Within optB88-vdW, a neutral vacancy on the tungsten sublattice (VW) (site 2 of 3) in Ta2W5Mo in Pbam, no. 55 (32 atoms per supercell) is found to have a mean density of states in a window of roughly ±0.4 eV centred on E_F of 0.575 states/eV per atom.
Within v2-sregTM, Ni substituting for Ir (site 2 of 2) in TiCrIr6 in P-6m2 (1 in 18) is found to have a mean density of states in a window of roughly ±0.4 eV centred on E_F of 0.640 states/eV per atom.
Within N12, 4Hb-TaS2 is found to have a mean density of states in a window of roughly ±0.4 eV centred on E_F of 0.522 states/eV per atom.
Within optPBE-vdW, a neutral Y-on-Ga antisite in Y3NiGa3Sn2 in P31m (27-atom cell) is found to have a mean density of states in a window of roughly ±0.4 eV centred on E_F of 0.511 states/eV per atom.
Within rev-vdW-DF2, indium at the magnesium position (InMg) in CaMg2Rh in Pnma, no. 62 (site fraction 1/16) is found to have a mean density of states in a window of roughly ±0.4 eV centred on E_F of 0.495 states/eV per atom.
Within HSE06, LiTiAlGa in Pmm2 is found to have a mean density of states in a window of roughly ±0.4 eV centred on E_F of 0.266 states/eV per atom.
Within TM, B substituting for Si (site 10 of 10) in Sn2Si5 in P1 (1 in 20) is found to have a mean density of states in a window of roughly ±0.4 eV centred on E_F of 0.108 states/eV per atom.
Within GFN1-xTB (tight binding), a neutral silicon interstitial (Si_{i}) in Ge5Si4C in Cm, no. 8 (30 atoms per supercell) is found to have a mean density of states in a window of roughly ±0.4 eV centred on E_F of 0.257 states/eV per atom.
Within optPBE-vdW, MgPd2Ga in P63/mmc, no. 194 is found to have a mean density of states in a window of roughly ±0.4 eV centred on E_F of 0.392 states/eV per atom.
Within HSE06, Nb5WCN5 in Cm is found to have a mean density of states in a window of roughly ±0.4 eV centred on E_F of 0.157 states/eV per atom.
Selenium at the phosphorus position (SeP) (4-fold site) in SrRh4P3 in P4/mmm, no. 123 (site fraction 1/12) was studied in r²SCAN+SOC, where its mean density of states in a window of roughly ±0.4 eV centred on E_F equals 0.367 states/eV per atom.
Within LDA, silver at the gold position (AgAu) (site 2 of 2) in Sc5ZrAu4 in P4/mmm, no. 123 (site fraction 1/16) is found to have a mean density of states in a window of roughly ±0.4 eV centred on E_F of 1.006 states/eV per atom.
Within r²SCAN, indium at the germanium position (InGe) (site 2 of 2) in MnFe2Ge3 in Cmmm, no. 65 (site fraction 1/18) is found to have a mean density of states in a window of roughly ±0.4 eV centred on E_F of 0.518 states/eV per atom, a degree of spin polarisation around E_F of 11.52 %, a total spin moment m_s of the cell of 38.58 Bohr magnetons and a maximum site-projected spin moment of 2.772 Bohr magnetons.
SrRh2Ga2 in Cmme was studied in HSE06, where its mean density of states in a window of roughly ±0.4 eV centred on E_F equals 0.320 states/eV per atom.
Zr2IrPtCu2Al2 in P-4m2, no. 115 was studied in r²SCAN, where its mean density of states in a window of roughly ±0.4 eV centred on E_F equals 0.467 states/eV per atom.
Within r²SCAN, palladium at the platinum position (PdPt) in Pt2Cu2Al in R-3m, no. 166 (site fraction 1/14) is found to have a mean density of states in a window of roughly ±0.4 eV centred on E_F of 0.539 states/eV per atom.
Within HSEsol, bismuth at the gold position (BiAu) in L12 Au3Cu (site fraction 1/24) (remark: doubtful) is found to have a mean density of states in a window of roughly ±0.4 eV centred on E_F of 0.256 states/eV per atom.
CrZrCN in R3m, no. 160 was studied in PBEsol (remark: not the ground state), where its mean density of states in a window of roughly ±0.4 eV centred on E_F equals 0.572 states/eV per atom, its degree of spin polarisation around E_F equals 48.22 % and its maximum site-projected spin moment equals 1.964 Bohr magnetons.
Ta2W2S3Se5 in Pm, no. 6 was studied in r²SCAN+SOC, where its mean density of states in a window of roughly ±0.4 eV centred on E_F equals 0.350 states/eV per atom.
Within PBEsol, cadmium at the gold position (CdAu) in AuCu2SbS4 in I-42m, no. 121 (site fraction 1/4) is found to have a mean density of states in a window of roughly ±0.4 eV centred on E_F of 0.340 states/eV per atom.
Within SG4, LaPdGa in P31m, no. 157 is found to have a mean density of states in a window of roughly ±0.4 eV centred on E_F of 0.627 states/eV per atom.
Y3Pt2Au3 in P31m, no. 157 was studied in rMS-RPBEl, where its mean density of states in a window of roughly ±0.4 eV centred on E_F equals 0.541 states/eV per atom.
Within rev-vdW-DF2, MoTe2 in P21/m is found to have a mean density of states in a window of roughly ±0.4 eV centred on E_F of 0.376 states/eV per atom.
Within LDA, VCo3Si5 in I-4m2, no. 119 is found to have a mean density of states in a window of roughly ±0.4 eV centred on E_F of 0.376 states/eV per atom.
Within LDA, mercury at the gallium position (HgGa) in LaRh3Ga2 in P6/mmm, no. 191 (16.7% Hg doping) is found to have a mean density of states in a window of roughly ±0.4 eV centred on E_F of 0.522 states/eV per atom.
Au4In3Sn3 in P3m1 was studied in TM, where its mean density of states in a window of roughly ±0.4 eV centred on E_F equals 0.367 states/eV per atom.
Chlorine at the nitrogen position (ClN) in LaNiN in P42/mmc, no. 131 (site fraction 1/8) was studied in HSE06, where its mean density of states in a window of roughly ±0.4 eV centred on E_F equals 0.251 states/eV per atom.
Within TM, a two-dimensional structure of Ta2Te3 (remark: doubtful) is found to have a mean density of states in a window of roughly ±0.4 eV centred on E_F of 0.374 states/eV per atom.
Within PBEsol, a neutral B interstitial in NiAuAgIn2 in P3m1 (30-atom cell) (remark: doubtful: the cells may differ in a second way, such as a distortion that only some of them made, so their differences needn't come from the stated change) is found to have a mean density of states in a window of roughly ±0.4 eV centred on E_F of 0.445 states/eV per atom.
AlB2N2P in P3m1, no. 156 was studied in MGGAC, where its mean density of states in a window of roughly ±0.4 eV centred on E_F equals 0.055 states/eV per atom.
Within PBEsol, Ni substituting for Zn (5-fold site) in Ca3Cu3Zn8 in C2/m (1 in 16) is found to have a mean density of states in a window of roughly ±0.4 eV centred on E_F of 0.437 states/eV per atom.
A neutral Si vacancy (site 1 of 3) in TiRu6Si5 in C2/m (36-atom cell) was studied in r²SCAN+SOC, where its mean density of states in a window of roughly ±0.4 eV centred on E_F equals 0.203 states/eV per atom.